Computed values

SG4 predicts that a neutral missing Ge atom (VGe) in tetragonal Ge2 La1 Rh1 Zn1 [#119] (25-atom cell) has a DOS near EF (about ±0.4 eV) of 0.584 states/eV per atom.
r2SCAN predicts that ScFe12 [Immm] has a DOS near EF (about ±0.4 eV) of 0.624 states/eV per atom, a spin polarization near the Fermi level of -47.14 % and a maximum site-projected spin moment of 2.899 μB.
r2SCAN+rVV10 predicts that a neutral Si-on-Co antisite (SiCo) (6-fold site) in rhombohedral Co7 Ge3 Si3 Zr4 [#160] (34-atom cell) has a DOS near EF (about ±0.4 eV) of 0.606 states/eV per atom.
r2SCAN-L predicts that tetragonal In5 Ir1 Zr1 [#123] has a DOS near EF (about ±0.4 eV) of 0.435 states/eV per atom.
HSE06 predicts that β-cobalt aluminide has a DOS near EF (about ±0.4 eV) of 0.246 states/eV per atom.
LDA predicts that a Li atom occupying a Cu lattice site (LiCu) in tetragonal Au3 Cu2 [#139] (1 in 10) has a DOS near EF (about ±0.4 eV) of 0.242 states/eV per atom.
PBEsol predicts that a neutral Ga-on-Al antisite (GaAl) in tetragonal ordered Mg3Ga0.5Al0.5 [#123] (64-atom cell) (remark: doubtful) has a DOS near EF (about ±0.4 eV) of 0.378 states/eV per atom.
LDA gives Sn substituting for Al (12-fold site) in Ti6Ni7Al16 [Fm-3m] (1 in 16) a DOS near EF (about ±0.4 eV) of 0.461 states/eV per atom.
PBEsol predicts that an Ag atom occupying a Cu lattice site (AgCu) in tetragonal As4 Cu1 Hf2 [#115] (1 in 4) has a DOS near EF (about ±0.4 eV) of 0.234 states/eV per atom.
SOGGA gives a Co atom occupying a Ru lattice site (CoRu) in tetragonal C2 Mn1 Ru1 Y1 [#119] (1 in 5) a DOS near EF (about ±0.4 eV) of 0.604 states/eV per atom, a spin polarization near the Fermi level of -15.88 % and a maximum site-projected spin moment of 1.365 μB.
HSE06 gives an Al atom occupying a Ga lattice site (AlGa) (site 2 of 3) in orthorhombic Cu1 Ga8 Mg2 [#65] (1 in 24) a DOS near EF (about ±0.4 eV) of 0.310 states/eV per atom.
r2SCAN+SOC predicts that a neutral Bi-on-Au antisite (site 2 of 4) in Au8Cu4Bi [C2/m] (26-atom cell) has a DOS near EF (about ±0.4 eV) of 0.346 states/eV per atom.
MN15-L gives a neutral P interstitial (P_{i}) in orthorhombic As2 B1 In2 P1 [#44] (30-atom cell) a DOS near EF (about ±0.4 eV) of 0.098 states/eV per atom.
SG4 gives monoclinic Cu2 Ru1 Y8 [#12] a DOS near EF (about ±0.4 eV) of 0.875 states/eV per atom.
r2SCAN+D3(BJ) predicts that a Zn atom occupying a Ta lattice site (ZnTa) (14-fold site) in tetragonal Se1 Ta2 [#129] (1 in 16) has a DOS near EF (about ±0.4 eV) of 0.512 states/eV per atom.
rev-vdW-DF2 gives a Se atom occupying a Sb lattice site (SeSb) in monoclinic As5 In7 Sb2 [#12] (1 in 4) a DOS near EF (about ±0.4 eV) of 0.470 states/eV per atom.
r2SCAN+D3(BJ) gives Ag substituting for Ga in Ta2GaC MAX phase [P63/mmc] (1 in 8) a DOS near EF (about ±0.4 eV) of 0.337 states/eV per atom.
r2SCAN gives triclinic trizinc diantimonide (Zn3Sb2) [#2] a DOS near EF (about ±0.4 eV) of 0.038 states/eV per atom.
r2SCAN+rVV10+SOC predicts that orthorhombic Hf4 N1 [#65] has a DOS near EF (about ±0.4 eV) of 0.516 states/eV per atom.
vdW-DF3-opt1 gives orthorhombic Al1 Hf1 Rh1 [#62] a DOS near EF (about ±0.4 eV) of 0.502 states/eV per atom.
SG4 predicts that Ge substituting for Al (next to 2 Ag and 10 Al) in Ag5Al6 [C2/m] (1 in 18) has a DOS near EF (about ±0.4 eV) of 0.296 states/eV per atom.
HSE06 predicts that a Sc atom occupying a Ba lattice site (ScBa) (10-fold site) in monoclinic barium iridate (BaIrO3) [#15] (1 in 6) (remark: doubtful: the cell isn't fully relaxed) has a DOS near EF (about ±0.4 eV) of 0.269 states/eV per atom.
r2SCAN+D3(BJ)-ATM+SOC gives Pt2Pd9Cu [P4/mmm] a DOS near EF (about ±0.4 eV) of 1.364 states/eV per atom.
r2SCAN+D3(BJ)-ATM predicts that a neutral Pd-on-W antisite in WPd6Zn [P4/mmm] (32-atom cell) has a DOS near EF (about ±0.4 eV) of 0.619 states/eV per atom.